Computed values

crystal & symmetry & case & lab value & functional & remark & electron work function [eV] \\
\hline
Nb$_{2}$S$_{3}$Te & Pmn2$_{1}$ & freestanding sheet, 2 layers & - & DFT (PBEsol) & doubtful & 5.82 \\
β-Ni$_{4}$Mo(001) & - & 7.0 Å film & - & DFT (PBEsol) & - & 4.84 \\
NbTaAsP(010) & Pc & 4.8 Å film & - & r2SCAN meta-GGA & - & 4.61 \\
CuAu$_{2}$Pt$_{3}$(100) & C2/m & 4.3 Å film & - & DFT (PBE) & - & 5.42 \\
Al$_{3}$CuNi(11$\bar{2}$0) & P$\bar{3}$m1 & 4.1 Å film & - & DFT-LDA & - & 4.70 \\
TiPdSi2 & Pmc21 & (010) surface, 14.3 Å film & - & DFT (PBEsol) & - & 4.72 \\
Al2Cu & P-3m1 & (10-10) surface, 12.3 Å film & - & r2SCAN meta-GGA & - & 4.16 \\
Al$_{5}$Zn$_{2}$(100) & C2/m & 9.4 Å film & - & DFT (PBE) & - & 3.99 \\
W & - & (001)-oriented slab, about 14 Å thick, with Ti for the outermost W & - & DFT (PBE) & - & 3.49 \\
MgLiAs(100) & P4/nmm & 9.8 Å film & - & rev-vdW-DF2 & - & 3.98 \\
Ta & Im-3m & (110) surface, 13.9 Å film & work function 4.75 eV (single crystal, (110) face, thermionic emission) & DFT (PBEsol) & - & 4.83 \\
Co & Fm-3m & (001) surface, 3.5 Å film & Co (fcc, Fm-3m): work function 5 eV & vdW-DF-cx & - & 4.42 \\
Cr & Im-3m & (001) surface, 8.5 Å film & Cr (Im-3m): work function 4.5 eV (approximate) & DFT-LDA & doubtful & 3.98 \\
CrAsSe$_{4}$ & P2/m & freestanding sheet, 1 layer & - & DFT-LDA & - & 5.84 \\
Zr2N & P42/mnm & (100) surface, 5.4 Å film & - & DFT-LDA & - & 2.83 \\
Al$_{2}$Ga$_{3}$As$_{4}$Sb(010) & Imm2 & 6.2 Å film & - & DFT (PBE) & doubtful & 4.78 \\